Within r²SCAN, tetragonal CsF₂ in I4/mmm (+1.8% shear strain between [110] and [001]) is found to have a mean nearest-neighbour distance of 2.234 Å, a distance from cesium to the closest atom in its first coordination shell of 2.632 Å and a longest Cs bond length in the first coordination shell of 2.632 Å.

Within r²SCAN, cubic LiPdTiTl in F4̄3m (on the lattice of LiTiPdAl) is found to have a mean nearest-neighbour distance of 2.652 Å and a Tl-site bond length averaged over the 8 nearest neighbours of 2.652 Å.

trigonal Al₂O₉Sr₃Ti in P3̄m1 (+1% biaxial strain in the (0001) plane, other dimensions held) was studied in r²SCAN, where its mean nearest-neighbour distance equals 2.078 Å, its distance from aluminum to the closest atom in its first coordination shell equals 1.911 Å and its longest Al bond length in the first coordination shell equals 1.919 Å.

Within r²SCAN, hexagonal ZnZr₅ in P6̄2m (+2.25% shear strain between [1-100] and [11-20]) is found to have a mean nearest-neighbour distance of 3.031 Å, a distance from zirconium to the closest atom in its first coordination shell of 2.954 Å and a longest Zr bond length in the first coordination shell of 3.260 Å.